Simulation summary

DFT-r2SCAN gives sodium lead selenide (NaPb3Se4) in Pm-3m a ΔE_f of -0.72 eV per atom.
r2SCAN+U gives MnNbSbO6 in P-421m a ΔE_f of -2.29 eV per atom.
DFT-r2SCAN gives CsKRuO4 in P-3m1 a ΔE_f of -1.48 eV per atom.
HSEsol gives sodium gallium telluride (NaGaTe2) in I-42d a ΔE_f of -0.68 eV per atom.
DFT-r2SCAN gives intermetallic Sc2MnIr in Fm-3m a ΔE_f of -0.61 eV per atom.
DFT-r2SCAN gives tungsten rhenium boride (W2ReB3) in Cmcm a ΔE_f of -0.27 eV per atom.
DFT-HSE06 gives Sr3Tm2S6 in R-3c a ΔE_f of -2.28 eV per atom.
r2SCAN+U predicts that barium lutetium uranium oxide (Ba2LuUO6) in Fm-3m has a ΔE_f of -3.60 eV per atom.